First-principles data

Q: What does ωB97M-V//r²SCAN+rVV10 give for the reaction HfBr2* + F* + SiBr4(g) → HfBr3* + SiFBr3(g) at a top Hf atom (originally bonded to already come out onto the surface, 6.3 Å from its site, and has 6 F) on HfO₂(-111) (monoclinic, fluorinated surface, 18.3 F/nm²) (for a reconstructed variant of the surface, lateral cell area 1.31 nm²) (remark: not checked against measurements; the surface has many rebuilt forms, and lower ones may exist; the surface is metastable, as it has a lower form)?
A: The reaction energy of the ligand's uptake is -0.27 eV.

Task: estimate the ωB97M-V//ωB97X-D3(BJ) result for the gas-phase dissociation BCl(OEt)⁻ (in loosely held pieces) → B(OEt)⁻ (as loosely held pieces) + Cl (remark: not checked against measurements).
Answer: dissociation energy at 0 K 3.53 eV

Q: What does scalar-relativistic r²SCAN give for an isolated Sn⁰–Ta⁰ atom pair (lowest-energy electronic state found)?
A: The energy of the next electron configuration found above the lowest (0.4 Å apart) is 0.18 eV, the energy of the next electron configuration found above the lowest (0.6 Å apart) is 0.05 eV, the energy of the next electron configuration found above the lowest (0.7 Å apart) is 0.84 eV, the energy of the next electron configuration found above the lowest (0.8 Å apart) is 0.89 eV, the energy of the next electron configuration found above the lowest (0.9 Å apart) is 0.37 eV and the energy of the next electron configuration found above the lowest (1 Å apart) is 0.12 eV.

Task: estimate the HSE06 + transition-state theory with a kT/h prefactor result for a Si dangling bond (backed by three O) near the interface of SiO2 on Si0.75Ge0.25(001) strained to Si (3.6 Å into the amorphous SiO2 from interface 2, total charge 0, reaction: Si-H + H2O → Si-OH + H2) (remark: one path at one site in one model; an end point may not be fully relaxed; the path dips below its start; not checked against measurements).
Answer: log10 of the zero-point-corrected forward rate per second (at 125 °C) -4.8 and log10 of the zero-point-corrected forward rate per second (at 400 °C) 2.7